Relaxed structures from a DFT study of the P vacancy at the In core of the 90° Shockley partial in InP (F-43m)

They can include metastable forms and reference structures, such as a clean host or a free molecule. Learned potentials proposed many of the starting structures, and made any amorphous part.

The defect in the dipole's cell (In288P287, net moment 1 μB), relaxed in r2SCAN:
575
Lattice="20.4103 -20.5032 0.021 22.9027 20.5032 -0.0398 0 0 16.707" pbc="T T T"
P 21.235 -17.516 0.034
In 23.627 -16.65 0.036
P 16.284 -14.095 0.027
P 23.517 -14.091 0.016
In 18.703 -13.242 0.022
P 11.417 -10.669 0.037
P 18.679 -10.679 0.012
In 13.848 -9.819 0.01
In 21.093 -9.824 0.005
In 30.711 -6.424 0.007
In 8.993 -6.327 0.037
P 37.701 -3.919 0.001
In 11.456 -3.276 0.002
In 3.99 -2.971 0.039
In 1.164 0.437 0.049
P 36.886 2.936 0.013
P 7.927 3.009 0.004
In 39.3 3.846 -0.003
P 17.409 6.403 -0.011
P 24.596 6.431 -0.013
P 31.881 6.358 0.037
In 34.306 7.244 0.007
In 19.803 7.266 -0.015
In 27.021 7.28 -0.004
P 19.832 9.821 -0.003
P 27.068 9.848 -0.002
In 15.051 10.641 0.017
In 22.231 10.688 -0.008
In 29.49 10.711 0.014
P 22.193 13.246 -0.004
P 29.478 13.292 0.002
In 17.4 14.039 -0.007
In 24.597 14.105 -0.006
P 24.484 16.661 -0.009
In 19.649 17.499 -0.014
P 8.942 -3.707 0.05
P 3.589 -0.435 0.108
In 14.237 0.512 0.094
In 31.871 3.773 0.094
P 15.013 13.185 0.07
In 8.664 0.509 0.238
In 33.199 -3.081 0.257
P 33.942 -0.612 0.873
In 11.518 0.451 1.224
P 35.998 -0.622 1.768
P 30.025 -0.494 1.963
P 15.731 -0.407 2.013
P 22.92 -0.424 2.039
In 25.367 0.449 1.97
P 11.4 2.975 1.983
P 25.694 2.996 2.046
In 13.75 3.902 2.026
In 9.065 7.295 2.033
P 17.632 -17.51 2.118
In 20.039 -16.65 2.121
P 19.915 -14.095 2.109
P 27.081 -14.037 2.079
In 15.029 -13.28 2.115
In 22.32 -13.24 2.103
P 15.039 -10.697 2.107
P 22.288 -10.682 2.092
P 29.452 -10.67 2.072
In 31.864 -9.894 2.076
In 10.211 -9.776 2.13
In 17.466 -9.835 2.103
In 24.685 -9.814 2.089
P 31.849 -7.359 2.077
P 17.523 -7.265 2.1
P 24.721 -7.26 2.078
P 10.235 -7.18 2.127
In 12.697 -6.39 2.08
In 19.95 -6.408 2.087
In 27.123 -6.417 2.073
P 27.225 -3.86 2.056
P 5.262 -3.803 2.131
P 12.825 -3.803 2.062
P 20.098 -3.847 2.086
In 36.519 -3.133 2.105
In 22.522 -2.966 2.063
In 29.623 -3.036 2.067
In 15.323 -2.924 2.057
In 18.147 0.428 2.054
In 40.861 0.443 2.08
P 4.398 2.985 2.099
P 18.467 2.975 2.064
In 35.543 3.707 2.092
In 28.156 3.822 2.056
In 6.75 3.924 2.059
In 20.868 3.853 2.063
P 35.505 6.311 2.083
P 13.827 6.441 2.065
P 20.988 6.41 2.074
P 28.236 6.393 2.075
In 30.672 7.236 2.128
In 16.229 7.251 2.077
In 23.393 7.28 2.077
P 16.242 9.797 2.1
P 23.437 9.84 2.083
P 30.703 9.823 2.102
In 18.631 10.663 2.087
In 25.849 10.701 2.087
P 18.586 13.216 2.094
P 25.828 13.265 2.085
In 20.973 14.088 2.084
In 28.242 14.139 2.099
P 20.847 16.643 2.078
In 23.234 17.513 2.071
P 22.865 20.06 2.074
In 34.232 -6.537 2.206
In 7.669 -2.86 2.202
In 4.832 0.446 2.16
P 33.026 2.882 2.234
P 7.29 -0.333 2.257
P 34.169 -4.004 2.381
In 32.337 0.406 2.596
P 12.17 -0.397 3.72
In 28.817 0.424 4.007
In 37.077 0.413 4.048
P 30.637 -4.074 4.139
In 26.086 -2.984 4.14
In 11.606 -2.853 4.139
P 26.427 -0.437 4.106
P 39.569 -0.439 4.092
In 14.574 0.403 4.12
In 21.732 0.439 4.139
P 14.894 2.966 4.104
P 22.06 2.987 4.144
In 17.284 3.83 4.147
In 10.257 3.909 4.093
In 24.486 3.853 4.138
P 10.256 6.456 4.107
P 21.23 -17.521 4.209
In 23.625 -16.658 4.207
P 16.275 -14.113 4.198
P 23.506 -14.104 4.193
In 18.694 -13.255 4.195
In 25.896 -13.24 4.185
P 11.42 -10.689 4.208
P 18.677 -10.693 4.186
P 25.852 -10.69 4.177
In 28.251 -9.868 4.166
In 13.841 -9.805 4.197
In 21.09 -9.834 4.18
P 21.14 -7.275 4.171
P 28.248 -7.329 4.163
P 13.884 -7.22 4.195
In 30.663 -6.594 4.171
In 16.326 -6.373 4.184
In 23.544 -6.4 4.163
In 9.027 -6.25 4.222
P 37.694 -3.895 4.218
P 16.44 -3.807 4.19
P 23.68 -3.845 4.15
P 9.063 -3.644 4.238
In 3.95 -2.981 4.205
In 18.904 -2.968 4.169
P 3.56 -0.438 4.194
P 19.283 -0.426 4.172
In 1.146 0.431 4.184
P 29.347 2.945 4.166
P 36.846 2.963 4.166
P 7.858 3.109 4.165
In 39.285 3.827 4.155
P 17.396 6.387 4.166
P 24.604 6.416 4.155
P 31.872 6.351 4.238
In 34.307 7.222 4.178
In 12.648 7.28 4.151
In 19.791 7.254 4.163
In 27.027 7.273 4.162
P 12.642 9.817 4.158
P 19.823 9.81 4.173
P 27.077 9.844 4.169
In 15.051 10.612 4.196
In 22.22 10.68 4.171
In 29.499 10.722 4.186
P 15.027 13.148 4.249
P 22.178 13.238 4.172
P 29.511 13.306 4.177
In 17.391 14.055 4.188
In 24.58 14.096 4.169
P 24.452 16.651 4.162
In 19.634 17.524 4.154
In 31.846 3.769 4.317
In 8.301 0.588 4.433
In 32.926 -3.127 4.455
P 32.228 -0.637 5.045
In 10.8 0.584 5.629
P 30.161 -0.645 5.908
P 27.177 -3.897 6.24
P 20.105 -3.849 6.244
In 29.574 -3.139 6.213
In 22.527 -2.972 6.242
P 36.101 -0.482 6.194
P 22.915 -0.431 6.222
In 40.807 0.425 6.193
In 25.331 0.459 6.219
P 11.425 3.021 6.169
P 18.463 2.976 6.236
P 25.674 3.002 6.236
In 20.873 3.842 6.232
In 28.122 3.846 6.231
In 13.806 3.865 6.205
P 13.831 6.417 6.225
P 20.989 6.402 6.247
In 9.068 7.265 6.21
In 23.396 7.265 6.244
P 20.834 16.657 6.247
In 23.223 17.523 6.247
P 22.851 20.072 6.223
P 17.597 -17.523 6.289
In 20.011 -16.667 6.291
P 19.9 -14.108 6.287
P 27.079 -14.061 6.284
In 22.305 -13.252 6.28
In 15.07 -13.247 6.293
P 15.059 -10.677 6.279
P 22.275 -10.693 6.272
P 29.452 -10.692 6.25
In 31.855 -9.882 6.272
In 10.217 -9.784 6.297
In 17.482 -9.824 6.274
In 24.672 -9.826 6.261
P 17.535 -7.262 6.26
P 24.702 -7.273 6.256
P 31.844 -7.346 6.282
P 10.233 -7.193 6.298
In 34.235 -6.524 6.35
In 19.957 -6.406 6.257
In 27.106 -6.45 6.253
In 12.667 -6.307 6.279
P 5.201 -3.854 6.284
P 12.739 -3.72 6.282
In 36.488 -3.024 6.291
In 7.604 -2.927 6.298
In 15.241 -2.912 6.292
P 15.594 -0.369 6.332
In 4.609 0.427 6.333
In 18.07 0.435 6.262
P 4.378 2.984 6.284
In 35.631 3.822 6.298
In 6.747 3.895 6.278
P 28.227 6.409 6.257
P 35.553 6.39 6.269
In 16.225 7.253 6.257
In 30.661 7.254 6.309
P 16.24 9.799 6.286
P 23.43 9.825 6.255
P 30.699 9.831 6.279
In 18.63 10.663 6.261
In 25.841 10.676 6.256
P 18.587 13.214 6.272
P 25.802 13.236 6.255
In 20.969 14.1 6.256
In 28.214 14.096 6.256
P 6.97 -0.446 6.372
P 33.202 2.94 6.405
P 34.176 -3.991 6.458
In 33.748 0.44 6.793
P 10.567 -0.454 8.007
P 26.62 -0.428 8.233
In 29.125 0.426 8.158
P 25.866 -10.654 8.35
In 28.273 -9.831 8.334
P 28.289 -7.282 8.341
P 13.897 -7.24 8.336
In 16.336 -6.399 8.347
In 23.546 -6.393 8.346
P 30.738 -3.904 8.337
P 16.482 -3.843 8.331
P 23.69 -3.832 8.334
In 18.928 -2.982 8.334
In 26.099 -2.956 8.325
In 11.271 -2.916 8.276
P 19.337 -0.446 8.296
P 39.743 -0.444 8.334
In 21.746 0.445 8.3
In 37.316 0.369 8.288
P 7.931 2.986 8.342
P 22.058 2.992 8.324
P 29.387 2.97 8.296
P 14.995 3.121 8.317
In 10.293 3.89 8.272
In 17.374 3.911 8.332
In 24.48 3.864 8.325
P 10.258 6.435 8.295
P 24.593 6.419 8.339
P 17.438 6.451 8.344
In 12.656 7.257 8.313
In 19.829 7.292 8.338
In 27.017 7.259 8.35
P 12.651 9.795 8.327
In 22.235 10.696 8.343
P 22.183 13.251 8.344
In 24.586 14.102 8.343
P 24.457 16.656 8.334
In 19.631 17.506 8.344
P 21.213 -17.524 8.382
In 23.603 -16.656 8.381
P 16.281 -14.106 8.386
P 23.506 -14.099 8.37
In 18.698 -13.249 8.38
In 25.887 -13.2 8.353
P 11.417 -10.681 8.391
P 18.677 -10.684 8.368
In 13.842 -9.814 8.366
In 21.09 -9.826 8.361
P 21.138 -7.264 8.352
In 30.689 -6.454 8.36
In 8.948 -6.382 8.385
P 37.678 -3.897 8.374
P 8.856 -3.825 8.388
In 3.961 -2.986 8.378
P 3.523 -0.451 8.45
In 1.103 0.425 8.385
In 8.193 0.418 8.411
P 36.875 2.927 8.368
In 39.286 3.832 8.357
P 31.88 6.353 8.394
In 34.308 7.232 8.365
P 19.839 9.84 8.35
P 27.051 9.822 8.351
In 15.044 10.641 8.373
In 29.47 10.674 8.369
P 15.005 13.185 8.428
P 29.44 13.238 8.352
In 17.384 14.061 8.355
In 14.574 0.61 8.496
In 31.873 3.768 8.454
In 33.119 -3.061 8.583
P 33.827 -0.647 9.124
In 12.083 0.599 9.734
P 12.758 -3.737 10.291
P 29.996 -0.498 10.346
P 35.981 -0.537 10.257
In 25.374 0.446 10.324
P 27.081 -14.055 10.427
P 22.286 -10.686 10.447
P 29.453 -10.676 10.421
In 31.865 -9.889 10.429
In 24.682 -9.816 10.44
P 31.853 -7.356 10.431
P 17.521 -7.262 10.447
P 24.716 -7.263 10.432
In 19.947 -6.403 10.439
In 27.118 -6.42 10.424
In 12.674 -6.316 10.387
P 27.214 -3.864 10.414
P 20.098 -3.841 10.432
In 22.523 -2.961 10.418
In 29.612 -3.04 10.423
In 15.284 -2.932 10.399
P 15.917 -0.445 10.415
P 22.923 -0.419 10.389
In 18.287 0.431 10.426
In 40.884 0.434 10.444
P 4.386 2.977 10.442
P 11.416 3.024 10.375
P 18.501 2.987 10.418
P 25.697 2.994 10.403
In 28.16 3.815 10.413
In 6.74 3.905 10.392
In 13.777 3.946 10.385
In 20.894 3.862 10.421
P 35.507 6.301 10.443
P 21.001 6.417 10.427
P 28.239 6.387 10.432
P 13.84 6.477 10.421
In 9.062 7.288 10.367
In 16.245 7.274 10.433
In 23.403 7.283 10.43
P 23.436 9.842 10.434
In 18.636 10.679 10.44
In 25.846 10.696 10.438
P 18.588 13.229 10.445
P 25.813 13.258 10.435
In 20.976 14.095 10.437
In 28.226 14.12 10.441
P 20.851 16.648 10.427
In 23.238 17.516 10.428
P 17.629 -17.518 10.476
In 20.035 -16.658 10.479
P 19.916 -14.101 10.465
In 15.027 -13.282 10.472
In 22.319 -13.244 10.46
P 15.038 -10.696 10.459
In 10.214 -9.778 10.482
In 17.465 -9.832 10.455
P 10.234 -7.187 10.469
P 5.222 -3.823 10.48
In 36.512 -3.029 10.472
In 7.638 -2.932 10.5
In 4.763 0.432 10.503
In 35.559 3.688 10.466
In 30.676 7.227 10.488
P 16.247 9.817 10.456
P 30.704 9.814 10.458
P 22.896 20.064 10.458
In 34.229 -6.499 10.559
P 7.213 -0.395 10.612
P 33.034 2.865 10.589
P 34.169 -3.969 10.702
In 32.338 0.379 10.908
P 12.409 -0.478 12.103
In 11.607 -2.904 12.424
In 28.809 0.428 12.384
In 37.22 0.413 12.355
P 23.513 -14.108 12.548
In 18.702 -13.248 12.549
In 25.9 -13.239 12.532
P 18.682 -10.686 12.538
P 25.856 -10.69 12.526
In 28.252 -9.86 12.51
In 13.837 -9.787 12.538
In 21.094 -9.828 12.533
P 21.141 -7.269 12.523
P 28.252 -7.322 12.514
P 13.874 -7.195 12.504
In 30.667 -6.583 12.521
In 16.326 -6.374 12.533
In 23.545 -6.396 12.517
P 30.647 -4.063 12.494
P 37.715 -3.881 12.55
P 16.444 -3.81 12.522
P 23.681 -3.84 12.507
In 18.909 -2.962 12.515
In 26.088 -2.982 12.502
P 26.418 -0.434 12.473
P 39.693 -0.438 12.508
In 14.774 0.417 12.5
In 21.772 0.443 12.513
P 29.35 2.947 12.528
P 14.919 2.984 12.456
P 22.071 2.994 12.508
P 36.874 2.965 12.542
P 7.86 3.137 12.52
In 17.31 3.843 12.497
In 39.296 3.836 12.518
In 24.494 3.86 12.496
In 10.252 3.989 12.462
P 17.409 6.398 12.518
P 24.609 6.423 12.512
P 10.258 6.511 12.47
In 34.31 7.225 12.531
In 12.665 7.303 12.508
In 19.804 7.263 12.514
In 27.031 7.28 12.515
P 12.647 9.837 12.516
P 19.831 9.817 12.523
P 27.079 9.852 12.522
In 22.228 10.688 12.524
In 29.502 10.729 12.535
P 22.188 13.245 12.524
P 29.513 13.315 12.524
In 17.398 14.073 12.537
In 24.59 14.105 12.525
P 24.468 16.661 12.521
In 19.664 17.528 12.516
P 21.243 -17.524 12.566
In 23.638 -16.664 12.567
P 16.286 -14.104 12.553
P 11.42 -10.683 12.564
In 9.031 -6.251 12.555
P 9.062 -3.635 12.563
In 3.968 -2.973 12.57
P 3.645 -0.422 12.627
P 19.337 -0.427 12.571
In 1.207 0.432 12.568
P 31.878 6.34 12.598
In 15.056 10.634 12.551
P 15.032 13.17 12.598
In 8.197 0.607 12.75
In 31.858 3.75 12.672
In 32.942 -3.115 12.789
P 32.261 -0.626 13.426
In 10.83 0.811 13.507
P 30.185 -0.629 14.273
P 36.18 -0.478 14.502
P 19.912 -14.099 14.64
P 27.085 -14.04 14.638
In 15.074 -13.234 14.638
In 22.317 -13.245 14.634
P 15.058 -10.663 14.622
P 22.282 -10.687 14.624
P 29.455 -10.656 14.604
In 31.863 -9.861 14.63
In 17.484 -9.821 14.625
In 24.679 -9.819 14.611
P 17.534 -7.26 14.61
P 24.711 -7.266 14.607
P 31.854 -7.324 14.635
P 10.24 -7.171 14.647
In 19.958 -6.405 14.611
In 27.115 -6.441 14.605
In 12.69 -6.341 14.614
P 27.198 -3.888 14.598
P 5.259 -3.81 14.649
P 20.105 -3.848 14.595
P 12.786 -3.72 14.589
In 29.597 -3.121 14.569
In 22.527 -2.971 14.598
In 36.524 -3.024 14.625
In 7.662 -2.862 14.633
In 15.303 -2.905 14.634
P 22.92 -0.43 14.605
In 18.092 0.436 14.65
In 40.905 0.44 14.571
In 25.329 0.466 14.586
P 4.403 2.982 14.644
P 11.418 3.049 14.553
P 18.458 2.978 14.597
P 25.677 3.01 14.596
In 20.87 3.847 14.592
In 35.652 3.84 14.645
In 13.816 3.866 14.561
In 28.123 3.86 14.586
P 13.835 6.417 14.579
P 20.991 6.407 14.603
P 28.229 6.422 14.613
P 35.556 6.405 14.626
In 9.063 7.308 14.572
In 16.231 7.252 14.608
In 23.398 7.275 14.599
P 16.244 9.799 14.636
P 23.439 9.837 14.609
P 30.703 9.844 14.631
In 18.636 10.659 14.612
In 25.852 10.696 14.61
P 18.599 13.209 14.615
P 25.828 13.261 14.611
In 20.982 14.095 14.614
In 28.242 14.132 14.608
P 20.86 16.649 14.606
In 23.247 17.521 14.612
P 22.925 20.072 14.608
P 17.622 -17.514 14.65
In 20.032 -16.658 14.65
In 10.219 -9.772 14.651
In 34.247 -6.507 14.702
P 15.618 -0.369 14.749
In 6.756 3.92 14.651
In 30.665 7.263 14.659
P 34.201 -3.965 14.803
In 4.785 0.437 14.758
P 33.228 2.933 14.773
P 7.228 -0.356 14.903
In 33.875 0.448 15.124
In 29.115 0.437 16.504
P 26.62 -0.425 16.592
In 37.374 0.398 16.556
P 29.386 2.979 16.648
P 10.265 6.488 16.647
In 25.894 -13.183 16.713
P 25.875 -10.637 16.703
In 28.281 -9.807 16.695
P 21.141 -7.263 16.704
P 28.308 -7.255 16.696
P 13.902 -7.243 16.693
In 16.345 -6.407 16.705
In 23.55 -6.394 16.698
P 16.493 -3.851 16.691
P 30.791 -3.861 16.694
P 23.693 -3.834 16.687
In 18.938 -2.988 16.691
In 26.102 -2.955 16.676
P 19.321 -0.449 16.689
P 39.77 -0.449 16.673
In 21.731 0.447 16.673
P 14.917 3.01 16.67
P 22.053 2.995 16.683
In 17.304 3.851 16.688
In 24.476 3.873 16.68
In 10.255 3.96 16.662
In 12.673 7.267 16.67
P 12.658 9.803 16.68
